Calculated properties

Compound, Space group, Functional, Formation energy from the elements [eV per atom]
Mg6MnO8, No. 63, HSE06 hybrid DFT, -2.6
KYZrO4, No. 113, r2SCAN meta-GGA, -3.3
ordered Ga0.5Al1.5O3, No. 148, r2SCAN meta-GGA, -3.0
ordered GeTe0.5Se0.5, No. 160, r2SCAN meta-GGA, -0.1
Cs2MgAuAs, No. 63, r2SCAN meta-GGA, -0.6
La4Ni3Ir, No. 164, r2SCAN meta-GGA, -0.4
CuGeP14, P-1, r2SCAN meta-GGA, 0.0
Zn17Zr17TaN36, Cm, r2SCAN meta-GGA, -1.1
BaSi2S5, No. 122, r2SCAN meta-GGA, -1.3
Cs4Na3CaBiTe3, No. 12, HSE06+D3, -1.1
Ba2AlNbO6, Fm-3m, r2SCAN meta-GGA, -3.2
Bi3Sb2Br15, No. 36, r2SCAN+rVV10, -0.7
Pd5GaAs, No. 123, r2SCAN meta-GGA, -0.5
NaCa2NTe, No. 123, DFT (PBEsol), -1.0
LiGeB6, No. 64, r2SCAN meta-GGA, -0.2
1T-TaSe2, P-3m1, r2SCAN+D4, -0.9